Q: What does transition-state theory on optB88-vdW//r2SCAN+rVV10 give for the reaction O-H* + Ru(dmpd)2 → O-Ru(dmpd)* + Hdmpd (Ru(dmpd)2 = bis(2,4-dimethylpentadienyl)ruthenium) on amorphous SiO2 with 4.1 OH per nm² (1.45 nm² cell, gas at 10 Pa) (remark: r2SCAN+rVV10 missed its lab check on sticking probabilities; a higher saddle may lie on the way; a lower path may exist; one patch of a glass that a learned potential made; the saddle may be that of another motion; the slab has a lower form)?
A: The Arrhenius Ea of the reaction from the adsorbed state at 250 °C is 1.23 eV, the base-10 logarithm of the unimolecular rate constant from the adsorbed state in s⁻¹ at 250 °C is 0.7, the decadic logarithm of the reverse reaction rate constant, k in s⁻¹, at 250 °C is 5.4 and the log10 of the reactive sticking coefficient at 250 °C is -4.6.